Calculated properties

reaction Ru(tmm)(CO)3* → Ru(tmm)(CO)2* + CO* on Ru(0001), tmm: trimethylenemethane
functional: r²SCAN+rVV10//rev-vdW-DF2
remark: the same calculation in rev-vdW-DF2 missed its lab check; the saddle is mainly another motion than the bond's breaking
forward barrier Ea,fwd, referenced to the adsorbed reactant: 0.28 eV
transition-state energy relative to the gas-phase reactant: -3.71 eV

a free-standing (100) film of 10 cation layers cut from tetragonal (P42/nmc) ZrO2, indexed on a 3.6 × 3.6 × 5.2 Å cell, bare
functional: r²SCAN+rVV10
remark: not checked against measurements; it may have no barrier to the lower form; only metastable
mean cation q_Bader (cation layer 1 from the surface, two-face average): 2.62 e
mean cation q_Bader (cation layer 2 from the surface, two-face average): 2.66 e
mean cation q_Bader (cation layer 3 from the surface, two-face average): 2.69 e
mean cation q_Bader (cation layer 4 from the surface, two-face average): 2.69 e
mean cation q_Bader (cation layer 5 from the surface, two-face average): 2.69 e

bare CoSi2(111), ending in a Si-Co-Si trilayer, surface Co atom (bonded to 7 Si, and to Si of the adsorbate; 0.6 Å below the adsorbate-free surface's top heavy atom) beside intact adsorbed SiH2, coverage 0.91 per nm²
functional: r²SCAN+rVV10
Co-Si bond length (min): 2.26 angstrom
distance from Co to its farthest bonded Si neighbor: 2.37 angstrom
bond length between surface Co and adsorbate Si: 2.26 angstrom

W2C (tungsten hemicarbide) in P-31m, Ti_i migration
functional: RPBE on r²SCAN geometries
remark: not checked against measurements
migration barrier in all three dimensions: 1.27 eV
solution energy at the highest saddle point, relative to bulk Ti: 5.53 eV

hydroxylated α-cristobalite SiO2(101) with 4.9 single silanols per nm², reaction O-SiH2I* + O3 → O-SiHI(OOOH)* (oxidant's insertion; following O-H* + SiH2I2 → O-SiH2I* + HI; the grafted Si is bonded to one O of the surface), lateral cell area of 1.63 nm²
functional: transition-state theory on HSE06-D3(BJ)//r²SCAN+rVV10
remark: not checked against measurements; one determinant describes ozone poorly
log rate (base 10, s⁻¹ per free site) with the gas at 1 Torr as the initial state, at 100 °C: 0.8
log rate (base 10, s⁻¹ per free site) with the gas at 1 Torr as the initial state, at 200 °C: 1.1
log rate (base 10, s⁻¹ per free site) with the gas at 1 Torr as the initial state, at 300 °C: 1.3
log rate (base 10, s⁻¹ per free site) with the gas at 1 Torr as the initial state, at 400 °C: 1.5
log10[k(100 °C)/s⁻¹], starting from the adsorbed state: 10.2

single Y atom on a freestanding h-BN sheet, one layer thick, with one N atom removed, adsorbed state reached from the upper face, periodic substrate layer of 71 atoms
functional: HSE06+rVV10 on r²SCAN+rVV10 geometries
highest occupied level relative to vacuum on the atom side: -3.60 eV
LUMO energy referenced to vacuum at the atom-bearing face: -2.56 eV

transfer of CH3NCH2 from adsorbed W(CH3NCH2) to the W(110) surface, leaving a W adatom
functional: optB88-vdW//rev-vdW-DF2
remark: the same calculation in rev-vdW-DF2 missed its lab check
forward barrier Ea,fwd, referenced to the adsorbed reactant: 0.50 eV

amorphous Ta2O5 with 4.7 OH/nm², reaction MoCl5 → MoCl4* + Cl* at a full inhibitor layer of ethanol (bound by EtOH + OH* → C2H5O* + H2O; 4.7 per nm²), less one molecule per cell,, cell footprint 1.27 nm², gas pressure set to 10 Pa
functional: transition-state theory on optB88-vdW//r²SCAN+rVV10
remark: not checked against measurements; from a constrained structure, not a true saddle; one patch of a glass that a learned potential made; the slab has a lower form; with estimated vibrations
log10 k_fwd (k_fwd in s⁻¹, adsorbed reactant) at 400 °C: 4.2

amorphous Si3N4 with 4.3 NH2 and 4.3 NH per nm², tricarbonyl(trimethylenemethane)ruthenium adsorbed on a full inhibitor layer of butanal (bound by butanal → C4H8O*; 0.9 per nm²), 1.16 nm² cell, gas at 10 Pa
functional: transition-state theory on optB88-vdW//r²SCAN+rVV10
remark: not checked against measurements; one patch of a glass that a learned potential made; the slab has a lower form; with estimated vibrations
log₁₀ of the equilibrium fractional surface coverage of the undissociated molecule at 250 °C, reactions excluded: -5.7

the reaction SiH2N(CH3)2* → N(CH3)2* + SiH2* on Si-terminated PtSi(011) (axes b < a < c)
functional: RPBE//rev-vdW-DF2
remark: not checked against measurements
energy of reaction with all species adsorbed separately: -0.07 eV

gas-phase dissociative electron attachment e⁻ + MeCHO → CH2CHO + H⁻, parent molecule: acetaldehyde
functional: B2GP-PLYP-D3(BJ)//ωB97X-D3(BJ)
remark: not checked against measurements
thermochemical threshold at 0 K: 3.50 eV

B2 ruthenium monoaluminide, Ti substituting for Al (Ti_Al)
functional: RPBE
remark: not checked against measurements
trace of the relaxation volume tensor: 2.3 Å³
biaxial strain coefficient of the formation energy, (001) plane, tensile strain positive: -29 meV/%
strain coefficient of the formation energy for uniaxial stress along [100], tension positive: -10 meV/%

gas-phase ion-pair formation e⁻ + Rh(iPr-amd)(CO) → Rh(iPr-amd)⁻ + CO⁺ + e⁻, iPr-amd: N,N'-diisopropylacetamidinato
functional: ωB97M-V//ωB97X-D3(BJ)
remark: not checked against measurements; a ground state's spin is unsure
thermochemical threshold at 0 K: 16.06 eV

gas-phase dissociative electron attachment e⁻ + ZnPh2 → ZnPh + Ph⁻
functional: r²SCAN-D4//ωB97X-D3(BJ)
remark: not checked against measurements
thermochemical threshold at 0 K: 2.45 eV

amorphous Ga2O3, H atom (neighbours Ga at 1.52 Å (which has 4 O); nearest O at 2.39 and 2.40 Å) at interstitial H (charge -1; as H on metal; nearest metals Ga at 1.5 Å, Ga at 2.9 Å, Ga at 2.9 Å, Ga at 3.0 Å and Ga at 3.3 Å)
functional: LAK on r²SCAN geometries
remark: such values missed their lab check, which had only other elements; a learned potential made the glass; usually not the lowest form at this charge
C_Q (e²qQ/h) of ²H: 0.086 MHz
EFG asymmetry parameter η: 0.04

gas-phase reaction GaMe2(CF3) → GaMe2 + CF3
functional: PBE0-D3(BJ)
remark: not checked against measurements
enthalpy of bond dissociation at 298 K: 301.8 kJ mol⁻¹
ΔrS(298 K, 1 bar): 152 J/(mol K)